Si(100)-(2×1):NH$_2$,H (one pair per dimer, NH$_2$ confined to one side of the dimer row), reaction N-H* + RuO4 → N-RuO3(OH)*, 1.18 nm² cell, gas at 10 Pa by transition-state theory on rev-vdW-DF2//r2SCAN+rVV10 (remark: this method missed its lab check on sticking probabilities; a lower, reacted state exists; an electron probably moves on adsorption; with estimated vibrations) => log10 of the forward rate constant from the adsorbed state (s⁻¹) at 250 °C 2.4
amorphous HfO2 with 6.7 OH per nm², reaction O-H* + HfCl4 → O-HfCl3* + HCl at a full inhibitor layer of isopropanol (bound by iPrOH + OH* → C3H7O* + H2O; 5.0 per nm²), 1.19 nm² cell, gas at 10 Pa by transition-state theory on r2SCAN+rVV10 (remark: not checked against measurements; from a constrained structure, not a true saddle; one patch of a glass that a learned potential made; with estimated vibrations) => log10 of the attempt frequency for reaction from the adsorbed state in s⁻¹ at 250 °C 11.4, log10 of the forward rate constant from the adsorbed state (s⁻¹) at 250 °C -9.5
clean (110) facet of W, reaction SiH2(NEt2)2 → SiH(NEt2)2* + H* (SiH2(NEt2)2 = bis(diethylamino)silane) at a full inhibitor layer of aniline (bound by aniline → C6H6N* + ½ H2; 2.7 per nm²), less one molecule per cell,, 1.48 nm² cell by optB88-vdW//r2SCAN+rVV10 (remark: not checked against measurements; an unconfirmed saddle) => E$_{TS}$ − E(separated reactants) -2.03 eV, transition-state energy difference between the inhibited and uninhibited surfaces (inhibited − uninhibited, each at its best site) 1.26 eV
a-SiO$_2$ with an OH site density of 4.1 sites/nm², SiH2I2 adsorbed on a full inhibitor layer of (dimethylamino)trimethylsilane (bound by SiMe3(NMe2) + H* → SiC3H9* + C2H7N; 2.8 per nm²), less one molecule per cell,, 1.45 nm² cell, gas at 10 Pa by transition-state theory on r2SCAN+rVV10 (remark: not checked against measurements; one patch of a glass that a learned potential made; the slab has a lower form; with estimated vibrations) => base-10 logarithm of the equilibrium fractional coverage of the intact adsorbate at 400 °C, without reactions -10.0
bare Ru(0001), reaction Hf(NMe2)4 → Hf(NMe2)3* + NMe2* (Hf(NMe2)4 = tetrakis(dimethylamido)hafnium) at a full inhibitor layer of 1-hexene (bound by BuCHCH2 → C6H11* + ½ H2; 4.4 per nm²), less one molecule per cell,, 1.57 nm² cell, gas at 10 Pa by transition-state theory on rev-vdW-DF2//r2SCAN+rVV10 (remark: not checked against measurements; a structure isn't fully relaxed; from a constrained structure, not a true saddle; the final products' energy is unknown; the inhibitors move aside, over an unknown barrier; with estimated vibrations) => log10 of the site-normalised net rate (s⁻¹) at 150 °C, parallel reactions not considered -28.8, log10 of the site-normalised net rate (s⁻¹) at 250 °C, parallel reactions not considered -24.6, log10 of the site-normalised net rate (s⁻¹) at 350 °C, parallel reactions not considered -21.7
amorphous Si3N4 with 4.3 NH2 and 4.3 NH per nm², carrying the product of N-H* + Ru(EtCp)(NC4H4) → N-Ru(EtCp)* + pyrrole, reaction Ru(EtCp)* + H2 → RuH* + EtCpH, 1.16 nm² cell by HSE06-D3(BJ)//r2SCAN+rVV10 (remark: not checked against measurements; its edge-sharing tetrahedra may be unusually reactive; one patch of a glass that a learned potential made; the precursor's own reaction is doubtful; the slab has a lower form) => energy of the adsorbed products relative to the separated reactants 0.58 eV, ΔE$_r$ for non-interacting reactants going to non-interacting products 2.96 eV, reaction energy from the separated reactants to the separated products, with the surface annealed 2.55 eV, ΔE$_{des}$ (gaseous product) 2.38 eV
bare TaN(100), cubic phase, distorted, reaction C2H3O2* → C2H3O* + O* at a full inhibitor layer of acetic acid (bound by AcOH → C2H3O2* + ½ H2; 5.2 per nm²), 1.54 nm² cell by r2SCAN+rVV10 (remark: a structure isn't fully relaxed; the ideal slab's distortion is peculiar to this cell) => transition-state Bader charge of the reacting Ta atom 2.50 e, transition-state Bader charge of the reacting C atom 0.81 e, transition-state Bader charge of the reacting O atom -0.97 e
half-monolayer Cl adsorbed in the fourfold hollows of Cu(100) (c(2×2) overlayer), reaction MoO2Cl2 → MoOCl2* + O*, 1.01 nm² cell, gas at 10 Pa by transition-state theory on optB88-vdW//r2SCAN+rVV10 (remark: r2SCAN+rVV10 missed its lab check on sticking probabilities; the product can fall back, so it assumes a further step that takes 1 s; with estimated vibrations) => log10 of the site-normalised net rate (s⁻¹) at 150 °C, parallel reactions not considered -32.0, log10 of the site-normalised net rate (s⁻¹) at 250 °C, parallel reactions not considered -28.2, log10 of the site-normalised net rate (s⁻¹) at 350 °C, parallel reactions not considered -25.7, log10 of the site-normalised net rate (s⁻¹) at 450 °C, parallel reactions not considered -23.8
Cu2O(100) with 5.6 bridging OH per nm² (a model of copper's native oxide), carrying the product of CoCp(CO)2 → C7H4CoO2* + H* (by C-H scission), H2 adsorbed, 1.43 nm² cell by HSE06-D3(BJ)//r2SCAN+rVV10 (remark: not checked against measurements; the precursor's own reaction is doubtful) => molecular E$_{ads}$, negative for exothermic adsorption -0.13 eV
dimerized (100) face of Si$_{0.5}$Ge$_{0.5}$ (2×1 reconstruction, every dimer atom singly H-terminated), reaction Ge-H* + B2H6 → Ge-B2H5* + H2, 1.22 nm² cell, gas at 10 Pa by transition-state theory on r2SCAN+rVV10 (remark: this method missed its lab check on sticking probabilities; one random arrangement of the alloy; other bonds change too) => log10 of the site-normalised net rate (s⁻¹) at 150 °C, parallel reactions not considered -10.9, log10 of the site-normalised net rate (s⁻¹) at 250 °C, parallel reactions not considered -8.4, log10 of the site-normalised net rate (s⁻¹) at 350 °C, parallel reactions not considered -6.7, log10 of the site-normalised net rate (s⁻¹) at 450 °C, parallel reactions not considered -5.4
wurtzite-structure (B4) CoO(0001) with 5.7 bridging OH per nm², standing in for the native oxide of cobalt, reaction Ru(tmm)(CO)3 → C7H5O3Ru* + H* (by C-H scission; Ru(tmm)(CO)3 = tricarbonyl(trimethylenemethane)ruthenium) at a full inhibitor layer of ethanol (bound by EtOH + OH* → C2H5O* + H2O; 5.7 per nm²), 1.40 nm² cell, gas at 10 Pa by transition-state theory on rev-vdW-DF2//r2SCAN+rVV10 (remark: not checked against measurements; an unconfirmed saddle; the inhibitors move aside, over an unknown barrier; the product can fall back, so it assumes a further step that takes 1 s; this method nearly closes the oxide's gap; with estimated vibrations) => log10 of the site-normalised net rate (s⁻¹) at 150 °C, parallel reactions not considered -45.8, log10 of the site-normalised net rate (s⁻¹) at 250 °C, parallel reactions not considered -39.7, log10 of the site-normalised net rate (s⁻¹) at 350 °C, parallel reactions not considered -35.5
clean (111) facet of Pt, reaction MoCl5 → MoCl4* + Cl* at a full inhibitor layer of pyridine (bound by pyridine → C5H4N* + ½ H2; 4.2 per nm²), less one molecule per cell,, 1.67 nm² cell, gas at 10 Pa by transition-state theory on rev-vdW-DF2//r2SCAN+rVV10 (remark: not checked against measurements; an unconfirmed saddle; its electronic state is in doubt; the inhibitors move aside, over an unknown barrier; the product can fall back, so it assumes a further step that takes 1 s; with estimated vibrations) => log10 of the site-normalised net rate (s⁻¹) at 250 °C, parallel reactions not considered 1.3, log10 of the site-normalised net rate (s⁻¹) at 400 °C, parallel reactions not considered -1.5, log10 of the site-normalised net rate (s⁻¹) at 550 °C, parallel reactions not considered -3.7